First-principles data

HSE06 gives the (101) surface plane of Ca3Al2O6 in I4/mmm (7.2 Å thin film) a computed direct gap Eg,dir of 4.812 eV.
LAK predicts that a neutral Ge_{Si} center (site 2 of 4) in SnSiGe2 in Cm (32 atoms per supercell, pure elements as reference) (remark: doubtful: it includes the strain energy of another functional's geometry) has a formation energy of -0.05 eV.
r²SCAN+D3(BJ) predicts that the (010) surface of BaPtBi3 in Pmn21 (6.5 Å film) has an E_surf of 0.45 J m-2.
PET-OMat-S (machine-learned potential) gives La8Au6LiCu in Fmm2 a formation energy per atom of -0.64 eV per atom.
r2SCAN gives Ni4ZnO8 in R-3m (remark: not the ground state) a largest local spin magnetic moment μ_spin of 1.666 μB.
r2SCAN predicts that a Se_{S} center (site 4 of 4) in Cd3S2Te in Cm (1-in-12 replacement) has a cell parameter a of 16.01 Å, a unit-cell edge length b of 4.335 Å, a c lattice constant of 10.25 Å, an average of the 4 shortest interatomic distances from the doping site of 2.663 Å and a volume change per atom of 0.731 %.
PBEsol predicts that CeGa2 in P6/mmm has a V/N of 21.2 Å3/atom.
PBEsol gives the (010) surface plane of La3Co2Ga3 in C2/m (6.5 Å thin film) a vacuum work function of 3.41 eV.
vdW-DF-cx gives a neutral V_{Ta} center in NaBa3Ta2O9 in P-3m1 (45 atoms per supercell, pure elements as reference) (remark: doubtful: it includes the strain energy of another functional's geometry) a formation energy of 15.91 eV.
HSE12+SOC predicts that the (100) surface of CaAu2Si2 in I4/mmm (10.8 Å film) has an average DOS within approximately ±0.2 eV of the Fermi level of 0.301 states/eV per atom.
LAK predicts that Ag3SbO4 in P-43n has a V/N of 16.4 Å3/atom.
r²SCAN+SOC predicts that the (110) surface plane of MgHf2Ir3 in P4/mmm (8.9 Å thin film) (remark: doubtful) has an average DOS within approximately ±0.2 eV of the Fermi level of 0.492 states/eV per atom.
r²SCAN+SOC gives the (100) surface plane of ThRh2B2C in I4/mmm (3.8 Å thin film) (remark: doubtful) an average DOS within approximately ±0.2 eV of the Fermi level of 0.381 states/eV per atom.
r²SCAN+SOC predicts that AgCu2Al4 in R-3m has an average DOS within approximately ±0.4 eV of the Fermi level of 0.274 states/eV per atom.
LDA predicts that the (010) surface plane of Fe2CoNi3 in Cmmm (20.9 Å thin film) (remark: doubtful: it includes the strain energy of another functional's geometry) has an E_surf of 2.89 J m-2.
HSE06 gives the (11-20) surface plane of Au2Sb in P6_3/mmc (4.2 Å thin film) (remark: doubtful) an average DOS within approximately ±0.2 eV of the Fermi level of 0.451 states/eV per atom.
HSE12 gives a nanosheet of WMoS3Se (remark: doubtful) a VBM depth below vacuum of 6.46 eV.
HISS predicts that Ba7LaBi2Se4 in P1 (far pair) has an average DOS within approximately ±0.4 eV of the Fermi level of 0.577 states/eV per atom.
PBEsol predicts that a (001) film of RaCrS2 (about 9 Å thick (on the ordered crystal's own axes)) has an average DOS within approximately ±0.2 eV of the Fermi level of 0.146 states/eV per atom, a DOS spin polarization near EF of 63.65 % and a largest local spin magnetic moment μ_spin of 3.232 μB.
HSE06 predicts that the (100) surface plane of Cs2MoOCl5 in I4mm (7.2 Å thin film) has an E_surf of 0.08 J m-2.
r2SCAN gives the (100) surface of YScSb in P4/nmm (10.7 Å film) a computed band gap of 0.00 eV.
LDA predicts that the (101) surface plane of Co5Si in P4/mmm (7.4 Å thin film) (remark: doubtful: it includes the strain energy of another functional's geometry) has an E_surf of 3.09 J m-2.
r2SCAN gives a N_{O} center (site 2 of 8) in SnGeSi2O8 in Pm (12.5% N-doped) (remark: doubtful) a largest local spin magnetic moment μ_spin of 0.605 μB.
r2SCAN gives the (010) surface plane of Mg2Ir3Zn3 in Amm2 (17.8 Å thin film) an average DOS within approximately ±0.2 eV of the Fermi level of 0.485 states/eV per atom.